cubic TiSrO₃ by CHGNet 0.3.0 (machine-learned potential) -> wavenumber of the lowest-lying optical phonon at the Brillouin zone centre (negative if imaginary) -49.93 cm⁻¹